Calculated properties

transition-state theory on ωB97M(2)//PBE0-D3(BJ) gives the gas-phase reaction Y(Me-amd)3 + H2O → Y(OH)(Me-amd)2 + HMe-amd (Me-amd: N,N'-dimethylacetamidinato) (remark: not checked against measurements; the saddle lies below the separated products; the reactants first form a complex; the barrier from the reactants' complex may be much higher) a log10 of the pseudo-first-order rate constant in s⁻¹ at 100 Pa of co-reactant and 400 °C of 6.4.
transition-state theory on ωB97M-V predicts that the gas-phase reaction SrCp2 + NH3 → SrCp(NH2) + CpH (remark: not checked against measurements; the saddle lies below the separated products; the barrier from the reactants' complex may be much higher) has a log10 of the pseudo-first-order rate constant in s⁻¹ at 100 Pa of co-reactant and 200 °C of -7.9.
transition-state theory on CCSD(T)//PBE0-D3(BJ) gives the gas-phase reaction Rh(Me-amd)(CO)2 + NH3 → Rh(NH2)(CO)2 + HMe-amd (Me-amd: N,N'-dimethylacetamidinato) (remark: not checked against measurements; the saddle lies below the separated products; the reactants first form a complex; the barrier from the reactants' complex may be much higher) a log10 of the pseudo-first-order rate constant in s⁻¹ at 100 Pa of co-reactant and 400 °C of -1.7.
transition-state theory on PBE0-D3(BJ) gives the gas-phase reaction Rh(Me-amd)(C2H4)2 + H2 → RhH(C2H4)2 + HMe-amd (Me-amd: N,N'-dimethylacetamidinato) (remark: not checked against measurements; the saddle lies below the separated products; oxidative addition wasn't searched) a log10 of the pseudo-first-order rate constant in s⁻¹ at 100 Pa of co-reactant and 300 °C of -2.2 and a log10 of the pseudo-first-order rate constant in s⁻¹ at 100 Pa of co-reactant and 400 °C of -1.4.